First-principles data

- NiO9Se3Sr2(010) slab [P-1], O termination above SrSe: r²SCAN+U tensile surface stress averaged over directions -0.4 N/m
- SrPd2Sb2 [P4/nmm], (100) surface, ending in SrPd2Sb2 over SrPd2Sb2: r2SCAN meta-GGA work function 4.06 eV
- AlFe6Si [P4/mmm], neutral missing Si atom (V_{Si}), at the Si-rich extreme: r2SCAN meta-GGA unrelaxed formation energy 2.83 eV, change of net moment 0.9 μB
- AlF3 [Cmcm], (010) surface, ending in half a plane of Al over F: r2SCAN meta-GGA filled surface states above valence top 1.11 eV, tensile surface stress averaged over directions 0.4 N/m
- SrSnO3 [Imma], Sr vacancy, in the growth that favours it most: r²SCAN with HSE06 band edges (remark: The perfect crystal gains by a distortion that a defect or a carrier set off in another calculation, so it is probably unstable at 0 K, and these numbers are for the undistorted form) formation energy with Fermi level at valence band top (charge +2) 3.06 eV, formation energy with Fermi level at valence band top (charge -1) 5.08 eV, formation energy with Fermi level at valence band top (charge -2) 6.31 eV
- MgHg3Se4 [P-43m], Hg on Mg's site: DD-RSH-CAM (remark: further charges may be stable) transition level above valence band (+2/0) 0.04 eV, transition level below conduction band (+2/0) 1.00 eV
- wurtzite AlN, B–C complex (B_{Al}–C_{N}): r2SCAN meta-GGA transition level above valence band (+2/0) 0.48 eV, transition level above valence band (0/-1) 1.51 eV
- ordered Ga0.25Al0.75As(110) slab [P-43m], Al2As2 termination above GaAlAs2, from the bulk band edges: r2SCAN meta-GGA electron affinity 3.95 eV
- LaGa0.875Cu0.125O3 [R-3c], configurationally random alloy: r2SCAN meta-GGA formation energy -2.87 eV/atom
- NiSn3Sr [I4mm], single manganese impurity atom: r2SCAN meta-GGA (remark: it replaces Ni) heat of solution at saturation 0.62 eV, change of volume 14.2 Å³ per solute atom, solute moment 3.7 μB
- CoLi2O4Si(100) slab [Pna21], LiCoO2 termination above SiO: r²SCAN+U outer atoms move out from slab middle (O) -0.04 Å, outer atoms move out from slab middle (Li) -0.14 Å, outer atoms move out from slab middle (Co) -0.26 Å
- bixbyite In2O3 [Ia-3], interstitial F next to interstitial F: PBE0 (remark: F_i–F_i(0) can rearrange into a lower defect; F_i–F_i can rearrange into a lower defect) transition level above valence band (0/-1) 1.30 eV
- ordered MgTe0.75S0.25 [Pmn21], vanadium dopant on a Mg site, on the 2a site, fractional coordinates 0, 0.83, 0.45: r²SCAN+rVV10 with HSE06 band edges emission width at 300 K (electron capture at charge +1) 0.35 eV
- BeCd3Se4 [P-43m], Li dopant on a Be site (Li_{Be}), at the allowed chemical potentials that minimize its formation energy: r²SCAN+rVV10 with HSE06 band edges (remark: further charges may be stable) formation energy with Fermi level in mid gap 0.02 eV
- Se2Si [P21/c], N dopant on a Se site (N_{Se}), 4e (0.42, 0.17, 0.4): r²SCAN+rVV10 with HSE06 band edges (remark: further charges may be stable) emission width at 300 K (electron capture at charge 0) 0.31 eV
- alpha-SnO [P4/nmm], interstitial H next to interstitial H: HSE06 hybrid DFT net spin moment (charge +2) 0 μB, net spin moment (charge 0) 0 μB